Computed values

Within HSE06 on r2SCAN+rVV10 geometries, polar orthorhombic (Pca21) Hf0.5Zr0.5O2 with Gd on 12.5% of the cation sites and compensating vacancies on 3.12% of the O sites (clamped to the polar phase's (001) plane at -2% biaxial strain, in its own lowest orientation, one quasi-random Hf14Zr14Gd4O62 cell) (remark: not checked against measurements) is found to have a total energy relative to the ferroelectric orthorhombic (Pca2_1) film of -27.3 meV per formula unit.
Within r²SCAN, the antipolar Pbca phase of HfO2 with Al substituted on 12.5% of the cation sites and 3.12% of the O sites vacant for charge compensation (in-plane lattice fixed to the polar phase's (111) plane at -2% biaxial strain, most stable orientation of this phase, one Hf28Al4O62 special quasirandom structure) (remark: not checked against measurements; a more distorted form of the stress-free polar phase is lower) is found to have a total energy relative to the ferroelectric orthorhombic (Pca2_1) film of -18.4 meV per formula unit.
Within r²SCAN, polar orthorhombic (Pca21) Hf0.5Zr0.5O2 (clamped to the polar phase's (101) plane at +2% biaxial strain, in its own lowest orientation, one quasi-random Hf16Zr16O64 cell) (remark: not checked against measurements) is found to have a total energy relative to the ferroelectric orthorhombic (Pca2_1) film of 0.0 meV per formula unit.
the antipolar Pbca phase of HfO2 with Be substituted on 3.12% of the cation sites and 1.56% of the O sites vacant for charge compensation (in-plane lattice fixed to the polar phase's (111) plane at 0% biaxial strain, most stable orientation of this phase, one Hf31BeO63 special quasirandom structure) was studied in r2SCAN+rVV10 (remark: not checked against measurements), where its total energy relative to the ferroelectric orthorhombic (Pca2_1) film equals -11.5 meV per formula unit.